Computed values

r²SCANh run on Ir15Au2Ag15S32 [C2/m] finished: calculated E_gap = 0.83 eV
G0W0@r²SCAN (with r²SCAN's spin-orbit coupling added) run on Ga2MgSiN4 [I-42m] finished: calculated minimum direct band gap (G0W0+SOC) = 4.82 eV, calculated difference between the direct and fundamental band gaps (G0W0+SOC) = 0.19 eV
RPBE run on (421)-oriented Mo2P surface [Pnnm] (remark: on (421), nearest to Mo) finished: RPBE activation energy for N2 dissociation from the gas phase = 0.09 eV
r2SCAN run on WFeAl4 [P4/mmm] finished: largest site-resolved magnetic moment = 1.24 μ_B, saturation magnetic polarisation J_s = 0.00 T, absolute spin polarisation at the Fermi level = 0.00 %, energy change from FM to the most stable non-FM ordering = -112.2 meV per magnetic atom